## LiNb5Ru6 (space group Immm)
r²SCAN results
equilibrium crystal shape (ECS) elongation: 1.02
equilibrium crystal shape (ECS) flatness: 1.019
weighted surface energy of the Wulff shape: 2.32 J/m2
energy of formation of a 5 nm nanocrystal: -0.016 eV per atom
Wadell sphericity of the Wulff polyhedron: 0.95

## In8As7N (space group F-43m)
r²SCAN+rVV10 results
equilibrium crystal shape (ECS) elongation: 1
equilibrium crystal shape (ECS) flatness: 1
surface area fraction of the dominant form on the equilibrium crystal shape: 100 %
weighted surface energy of the Wulff shape: 0.636 J/m2
energy of formation of a 5 nm nanocrystal: -0.109 eV per atom
Wadell sphericity of the Wulff polyhedron: 0.91

## Zr6Ni2N (space group C2/m)
r²SCAN results
equilibrium crystal shape (ECS) elongation: 1.01
equilibrium crystal shape (ECS) flatness: 1.024
surface area fraction of the dominant form on the equilibrium crystal shape: 27 %
weighted surface energy of the Wulff shape: 1.89 J/m2
energy of formation of a 5 nm nanocrystal: -0.405 eV per atom
Wadell sphericity of the Wulff polyhedron: 0.95

## hexagonal VSi2
r²SCAN results
equilibrium crystal shape (ECS) elongation: 1.06
equilibrium crystal shape (ECS) flatness: 1
surface area fraction of the dominant form on the equilibrium crystal shape: 48 %
weighted surface energy of the Wulff shape: 2.107 J/m2
energy of formation of a 5 nm nanocrystal: -0.258 eV per atom
Wadell sphericity of the Wulff polyhedron: 0.96

## Sr7Mn4O13 (space group P21/c)
r²SCAN results
equilibrium crystal shape (ECS) elongation: 1.09
equilibrium crystal shape (ECS) flatness: 1.15
surface area fraction of the dominant form on the equilibrium crystal shape: 20 %
weighted surface energy of the Wulff shape: 1.11 J/m2
energy of formation of a 5 nm nanocrystal: -2.597 eV per atom
Wadell sphericity of the Wulff polyhedron: 0.93

## Ge3As2Se6 (space group R-3m)
r²SCAN+rVV10 results
equilibrium crystal shape (ECS) elongation: 1
equilibrium crystal shape (ECS) flatness: 1.85
surface area fraction of the dominant form on the equilibrium crystal shape: 45 %
weighted surface energy of the Wulff shape: 0.26 J/m2
energy of formation of a 5 nm nanocrystal: -0.083 eV per atom
Wadell sphericity of the Wulff polyhedron: 0.86

## Zn4Se3S (space group P-43m)
r²SCAN+rVV10 results
equilibrium crystal shape (ECS) elongation: 1
equilibrium crystal shape (ECS) flatness: 1
surface area fraction of the dominant form on the equilibrium crystal shape: 98.6 %
weighted surface energy of the Wulff shape: 0.58 J/m2
energy of formation of a 5 nm nanocrystal: -0.752 eV per atom
Wadell sphericity of the Wulff polyhedron: 0.91

## Mn5Os3 (space group Cmmm)
r²SCAN results
equilibrium crystal shape (ECS) elongation: 1
equilibrium crystal shape (ECS) flatness: 1.03
weighted surface energy of the Wulff shape: 2.403 J/m2
energy of formation of a 5 nm nanocrystal: 0.178 eV per atom
Wadell sphericity of the Wulff polyhedron: 0.95